compound  space group  case  theory  remark  calculated bandgap energy [eV]  experiment
GeSiO4  I41md  (110) surface, 8.6 Å film  r²SCAN+rVV10  -  3.85  -
HgZnO2  P3m1  (11-20) surface, 6.8 Å film  PBE0+D3(BJ)  -  3.08  -
Li2RbH3(11-20)  P-3m1  t_film = 6.7 Å  DFT-HSE06  doubtful: the cells may differ in a second way, such as a distortion that only some of them made, so their differences needn't come from the stated change  3.21  -
AgScS2  R3m  (11-20) surface, 7.5 Å film  DFT-HSE06  -  2.92  -
SnSiO4  Cmmm  (010) surface, 9.7 Å film  DFT-PBE  -  1.24  -
Ga2S3  R-3  (11-20) surface, 9.3 Å film  DFT-PBE  doubtful: the cells may differ in a second way, such as a distortion that only some of them made, so their differences needn't come from the stated change  1.09  bulk Ga2S3 (Cc): band gap = 3.2 eV
tellurobismuthite (dibismuth tritelluride)  -  -  r²SCAN+D3(BJ)  -  0.68  band gap = 0.13 eV (trigonal)
NaLiTa2O6  R3  -  DFT-r2SCAN  -  5.13  -
SnPbI2Br2  -  2D form  HSEsol  -  2.69  -
ordered ZnS0.5Te0.5(11-20)  R3m  t_film = 8.1 Å  HSE06@PBE  -  2.75  bulk ZnS0.5Te0.5 (alloy): band gap = 2.36 eV
HfSiO4 (hafnium(IV) silicate)  I4_1/amd  -  B3LYP  -  7.47  HfSiO4 (amorphous): band gap = 6.0 eV
AgCuAl2  P4mm  (110) surface, 7.9 Å film  SCAN  -  0.00  -